First-principles data

formula  case  functional  remark  result
amorphous Si3N4 with 4.3×10¹⁴ cm⁻² NH2 and 4.3×10¹⁴ cm⁻² NH  reaction N-H* + Ru(EtCp)(dmpd) → N-Ru(dmpd)* + EtCpH (Ru(EtCp)(dmpd) = (2,4-dimethylpentadienyl)(ethylcyclopentadienyl)ruthenium) at a full inhibitor layer of acetic acid (bound by AcOH + NH2* → C2H3O2* + NH3; 4.3 per nm²), less one molecule per cell,, A = 1.16 nm², P = 10 Pa  transition-state theory on rev-vdW-DF2//r2SCAN+rVV10  not checked against measurements; a spectator ligand has slipped on or left its metal; its edge-sharing tetrahedra may be unusually reactive; one patch of a glass that a learned potential made; the slab has a lower form; with estimated vibrations  base-10 logarithm of the reverse rate coefficient in s⁻¹ at 250 °C 9.3
amorphous SiO2 with 4.1 OH/nm²  bis(1-dimethylamino-2-propoxo)copper adsorbed on a full inhibitor layer of (dimethylamino)trimethylsilane (bound by SiMe3(NMe2) + H* → SiC3H9* + C2H7N; 2.8 per nm²), A = 1.45 nm², P = 10 Pa  transition-state theory on rev-vdW-DF2//r2SCAN+rVV10  not checked against measurements; crowded by its periodic images; one patch of a glass that a learned potential made; the slab has a lower form; with estimated vibrations  log10 of the equilibrium fractional coverage by the intact molecule at 250 °C, ignoring reactions -10.1
clean Ru(10-10) surface  reaction Hf(NMe2)4 → C8H23HfN4* + H* (by C-H scission; Hf(NMe2)4 = tetrakis(dimethylamido)hafnium) at a full inhibitor layer of (dimethylamino)trimethylsilane (bound by SiMe3(NMe2) → SiC5H14N* + ½ H2; 2.2 per nm²), less one molecule per cell,, A = 0.92 nm² per cell  optB88-vdW//r2SCAN+rVV10  not checked against measurements; crowded by its periodic images; its electronic state is in doubt; r2SCAN+rVV10's magnetism here may be an artefact  activation barrier from the adsorbed state 0.59 eV
amorphous HfO2 with 6.7 OH per nm²  reaction Mo(cht)(CO)3 → Mo(cht)(CO)2* + CO (Mo(cht)(CO)3 = tricarbonyl(cycloheptatriene)molybdenum), 1.19 nm² cell  rev-vdW-DF2//r2SCAN+rVV10  not checked against measurements; one patch of a glass that a learned potential made  reaction energy to the adsorbed products, relative to the separated reactants 0.29 eV; net reaction energy with reactants and products at infinite separation 0.50 eV; desorption energy of the gaseous by-product 0.21 eV
native-oxide model for ruthenium consisting of a disordered RuO2 layer on Ru(0001) with 3.8 OH per square nanometre  reaction [C4H11O3P]* + Ru(tmm)(CO)3 → [C4H11O3P]Ru(tmm)(CO)2* + CO (Ru(tmm)(CO)3 = tricarbonyl(trimethylenemethane)ruthenium) at a full inhibitor layer of butylphosphonic acid (bound by BuPO3H2 + OH* → PC4H10O3* + H2O; 3.8 per nm²), A = 1.57 nm² per cell  r2SCAN+rVV10  one patch of a glass that a learned potential made  r‡(Ru–O) for the reacting atoms 2.69 Å; r‡(Ru–C) for the reacting atoms 2.93 Å
clean W(110) surface  reaction [C6H6N]* + HfI4 → I* + [C6H6N]HfI3* at a full inhibitor layer of aniline (bound by aniline → C6H6N* + ½ H2; 2.7 per nm²), A = 1.48 nm², P = 10 Pa  transition-state theory on rev-vdW-DF2//r2SCAN+rVV10  not checked against measurements; from a constrained structure, not a true saddle; the top may be a constrained point on the way into the layer; with estimated vibrations  Arrhenius activation energy at 250 °C, relative to the adsorbed state 0.17 eV; log10[k(250 °C)/s⁻¹] for the adsorbed precursor state reacting 11.5; base-10 logarithm of the reverse rate coefficient in s⁻¹ at 250 °C 5.7; log10 of the one-way (forward) rate per site in s⁻¹ at 250 °C, with no reverse reaction 3.2
clean Cu(111) surface  reaction Ru(EtCp)(dmpd) → C14H19Ru* + H* (by C-H scission; Ru(EtCp)(dmpd) = (2,4-dimethylpentadienyl)(ethylcyclopentadienyl)ruthenium) at a full inhibitor layer of acetylacetone (enol) (bound by Hacac → C5H7O2* + ½ H2; 2.7 per nm²), less one molecule per cell,, A = 1.48 nm² per cell  r2SCAN+rVV10  the inhibitors move aside, over an unknown barrier  r‡(C–H) for the reacting atoms 1.60 Å; r‡(H–Cu) for the reacting atoms 1.65 Å; r‡(C–Cu) for the reacting atoms 2.05 Å
Mo(110) with a (2×1) array of threefold-coordinated O adatoms at a coverage of 0.5 ML  bis(ethylcyclopentadienyl)ruthenium adsorbed, A = 1.12 nm² per cell  RPBE//r2SCAN+rVV10  not checked against measurements  molecular adsorption energy (negative if bound) 0.53 eV
model of the native oxide film on cobalt, wurtzite CoO(0001) with bridging OH at a surface density of 5.7 nm⁻²  reaction O-H* + MoO2Cl2 → O-MoO2Cl* + HCl at a full inhibitor layer of acetylacetone (enol) (bound by Hacac + OH* → C5H7O2* + H2O; 2.8 per nm²), less one molecule per cell,, A = 1.40 nm² per cell  rev-vdW-DF2//r2SCAN+rVV10  not checked against measurements; other bonds change too; this method nearly closes the oxide's gap  reaction energy to the adsorbed products, relative to the separated reactants -2.75 eV; net reaction energy with reactants and products at infinite separation -2.25 eV
bare TiN(100) slab  reaction C2H3O2* + H2 → AcOH + H* at a full inhibitor layer of acetic acid (bound by AcOH → C2H3O2* + ½ H2; 5.6 per nm²), A = 1.78 nm², P = 10 Pa  transition-state theory on rev-vdW-DF2//r2SCAN+rVV10  r2SCAN+rVV10 missed its lab check on layers' densities and losses; a lower path may exist; the saddle may be that of another motion; the top comes before the co-reactant splits  log10 of net reaction events per site per second at 150 °C, disregarding competing reactions -25.4; log10 of net reaction events per site per second at 250 °C, disregarding competing reactions -19.1; log10 of net reaction events per site per second at 350 °C, disregarding competing reactions -14.8; log10 of net reaction events per site per second at 450 °C, disregarding competing reactions -11.8
clean TiSi2(001) with the C54 structure  reaction Ru(EtCp)(dmpd) → C14H19Ru* + H* (by C-H scission; Ru(EtCp)(dmpd) = (2,4-dimethylpentadienyl)(ethylcyclopentadienyl)ruthenium), A = 1.57 nm², P = 10 Pa  transition-state theory on optB88-vdW//r2SCAN+rVV10  r2SCAN+rVV10 missed its lab check on sticking probabilities; a higher saddle may lie on the way; its electronic state is in doubt; the adsorbed molecule has a nearly broken bond; the slab has a lower form; with estimated vibrations  Arrhenius activation energy at 250 °C, relative to the adsorbed state 0.71 eV; log10[k(250 °C)/s⁻¹] for the adsorbed precursor state reacting 6.5
4H-SiC(0001) slab with every top-layer silicon atom terminated by one hydrogen atom  reaction Si-H* + HfCp(NMe2)3 → Si-NMe2* + HfH(C5H5)(NMe2)2 (HfCp(NMe2)3 = (cyclopentadienyl)tris(dimethylamido)hafnium), A = 0.98 nm² per cell  HSE06-D3(BJ)//r2SCAN+rVV10  r2SCAN+rVV10 missed its lab check on barriers; on the hexagonally stacked one of this polytype's two terraces  activation barrier from the adsorbed state 2.62 eV; transition-state energy relative to the separated reactants 1.82 eV